MACE-MPA-0 (machine-learned potential) gives Mg<sub>4</sub>HfSiO<sub>8</sub> (F-43m, cubic) an average volume per atom of 10.8 Å^3/atom.